crystal  system  theory  remark  result
F/a-SiO2 at 4.1 F atoms nm⁻²  C atom (in C4H12HfO4; bonded to 3 H and O; C-O 1.45 Å) of reacted Hf(OMe)4 (split into C3H9HfO3 (on O) and CH3O (on Si)), 0.69 nm⁻² coverage  r2SCAN+rVV10  one small patch, and a learned potential made the glass; the surface is metastable, as it has a lower form; other products may be lower  smallest bond length d(C–H) 1.08 angstrom; longest C-H bond distance 1.09 angstrom; height relative to the topmost heavy atom of the surface before adsorption -1.3 angstrom
adsorbate-free Mo (110) facet  C atom (bonded to 2 H, C and Zn, and to Mo of the surface) of intact adsorbed ZnEt2, 0.89 nm⁻² coverage  r2SCAN+rVV10  at best metastable, as a reacted form is lower  smallest bond length d(C–H) 1.10 angstrom; longest C-H bond distance 1.11 angstrom; interatomic distance between bonded C atoms 1.52 angstrom; carbon–zinc bond length 2.21 angstrom; C(adsorbate)-Mo(surface) bond distance 2.37 angstrom; height relative to the topmost heavy atom of the surface before adsorption 2.5 angstrom
adsorbate-free Ru (0001) facet  C atom (bonded to 2 H, and to 3 Ru of the surface) of intact adsorbed CH2, 0.99 nm⁻² coverage  r2SCAN+rVV10  -  smallest bond length d(C–H) 1.10 angstrom; longest C-H bond distance 1.21 angstrom; minimum adsorbate–substrate bond length d(C–Ru) 2.06 angstrom; longest adsorbate–surface C–Ru bond 2.14 angstrom; height relative to the topmost heavy atom of the surface before adsorption 1.4 angstrom